r2SCAN gives interstitial O in amorphous InGaZnO4 (cooled at 3 K/ps) (at a site where it rests at charge 0 as a peroxide ion, with O bonded to Ga at 1.93 Å, Ga at 1.94 Å, and O bonded to In at 2.25 Å, Zn at 2.38 Å) (remark: a learned potential made the glass; not checked against measurements, and a related check on crystals missed; one site in one model) a transition level above valence band (0/-2) of 0.82 eV.
PBE0-D3(BJ) predicts that the gas-phase reaction CrF3 → CrF2 + F has a bond dissociation enthalpy at 298 K of 442.4 kJ/mol and a reaction entropy at 298 K and 1 bar of 137 J/(mol K).
a collision-limit estimate on PBE0-D3(BJ) with Lindemann falloff gives the gas-phase reaction CH3CH(CH3)CHC(CH3)CH3 → CH3CHCHC(CH3)CH3 + CH3 (remark: not checked against measurements) a log10 of an upper bound on the rate constant in s⁻¹ (300 °C, in 100 Pa of N2) of -6.7.
RPBE on rescaled r²SCAN geometries gives a free-standing 1.75 nm thick (100) film of CoSi [P213] (32 atomic layers, both faces Co/Si-terminated and cut 0.87 Å above the next Co/Si layer) (remark: functionals differ widely on its moments) a largest atomic magnetic moment of 0.24 μB, a lowest atomic magnetic moment (negative if opposed to the largest) of -0.02 μB and a net sum of the atomic magnetic moments (per 32-atom cell) of 0.96 μB.
r²SCAN+rVV10 predicts that the reaction Mo(C6H6)2 → C12H11Mo* + H* (by C-H scission) at a full inhibitor layer of acetic acid (bound by AcOH → C2H3O* + O* + ½ H2; 3.9 per nm²), less one molecule per cell, on bare Mo(110) (1.54 nm² cell) (remark: not checked against measurements; a spectator ligand has slipped on or left its metal; a structure isn't fully relaxed; the inhibitors move aside, over an unknown barrier) has a reaction energy (from the separated reactants to the adsorbed products) of -1.73 eV.
r2SCAN gives the Σ15 (5-12)[11-2] symmetric tilt grain boundary in bcc Fe (remark: not checked against measurements; r2SCAN probably overstates its magnetism) a work of separation to the crystal's plain, relaxed faces of 3.77 J/m².
HSE06 on r²SCAN geometries gives an O atom (bonded to 1 Ga and 2 Zn; 2.88 Å from the defect) at an O vacancy holding two H (charge 0; as two H on metals; the missing O was bonded to 2 Ga and 2 Zn; nearest metals Ga at 1.9 Å, Zn at 2.3 Å, Zn at 2.7 Å, Zn at 3.0 Å and Ga at 3.0 Å) in amorphous GaZnO_x (Ga/Zn = 1/1) (remark: such values missed their lab check; a learned potential made the glass) a quadrupole coupling C_Q of ¹⁷O of 4.62 MHz.
r²SCAN+rVV10 predicts that bis(cyclopentadienyl)ruthenium adsorbed on AlN(0001) with 0.75 ML NH<sub>2</sub> + 0.25 ML NH<sub>3</sub> on the surface Al atoms (surface cell area 1.00 nm²) (remark: the polar slab has an unscreened field) has a change in the cell's dipole moment on adsorption (positive if its positive end points outward) of -0.10 e Å, a zero-point correction to the adsorption energy of 0.02 eV and a harmonic entropy of adsorption (250 °C, 1 bar) of -158 J/(mol K).
r²SCAN+rVV10 predicts that monoclinic (P21/c) Hf0.5Zr0.5O2 (clamped to the polar phase's (001) plane at +2% biaxial strain, in its own lowest orientation, one quasi-random Hf16Zr16O64 cell) has a mean Bader charge of Hf of 2.72 e, a mean Bader charge of Zr of 2.69 e and a mean Bader charge of O of -1.35 e.
r2SCAN predicts that an O atom (bonded to 1 In and 3 Zn; 2.46 Å from the defect) at an O vacancy holding two H (charge +2; as one H on metal and a hydroxyl; the missing O was bonded to 3 In and 1 Zn; nearest metals Zn at 2.1 Å, In at 2.1 Å, In at 2.2 Å, In at 2.7 Å and Zn at 2.8 Å) in amorphous In-Zn oxide (In:Zn = 1:3) (remark: not checked against measurements; a learned potential made the glass; without the cell's charged background, about 0.2 eV higher per unit of positive charge; with the core hole its sign may differ) has an initial-state O 1s binding-energy shift (relative to its element's mean in the defect-free film) of 0.57 eV and an initial-state O 1s binding-energy shift (relative to the same atom without the defect) of 0.42 eV.
transition-state theory on RPBE with PBEsol's prefactor predicts that a lone copper adatom on a pseudomorphic Ni monolayer film on Ru(0001) (remark: not checked against measurements; the added element's arrangement is assumed; only a scale, as the barrier is under 3 kT) has a rate per path of hopping in the easiest direction (25 °C) of 1.3e+11 s⁻¹, a rate per path of hopping in the easiest direction (100 °C) of 2.2e+11 s⁻¹, a rate per path of hopping in the easiest direction (250 °C) of 4.2e+11 s⁻¹ and a rate per path of hopping in the easiest direction (400 °C) of 6e+11 s⁻¹.
B3LYP-D4/C-PCM gives the second intermediate in the aqueous cleavage of the Si-O bond of Si(OSiH3)2(OCH3)-OSiH3 (a cluster model of SiO2) by water (helped by H3PO4) (3 further explicit waters, etchant at 1 mol/L, associative path; at this point: adduct) a Si-O distance (bond to the leaving group) of 1.622 Å.